At the RPBE//r2SCAN+rVV10 level, the etch step (*O)2Si(OH)2 + HCOOH(g) → (*O)Si(OCHO)(OH)2 + *OH (HCOOH breaking the Si-O back bond; once the site has reacted with 1 H2O) on hydroxylated (101) face of α-cristobalite (SiO<sub>2</sub>) bearing 4.9 Q³ silanols per nm² (lateral cell size: 1.63 nm²) (remark: not checked against measurements) shows an E<sub>ads</sub> of the reactant (negative if bound) of -0.33 eV, a relative energy of the product (separated reactants = 0) of 0.68 eV and a reaction energy E<sub>rxn</sub> of product formation at the best site located, referenced to infinitely separated reactants of 0.23 eV.
According to r2SCAN+rVV10, the reaction H2(g) + F* → H* + HF(g) (exchange with a surface group; the two bonds swap partners) at a surface Si atom on Si(001)-(2×1):F (2.36 nm² simulation cell) (remark: not checked against measurements) has a reactant adsorption energy (negative if bound) of -0.07 eV, a reaction energy after desorption of the gaseous product, relative to the separated reactants of 0.93 eV, a pre-desorption reaction energy, from separated reactants to adsorbed products of 0.54 eV and a desorption energy E<sub>des</sub> (gaseous product) of 0.40 eV.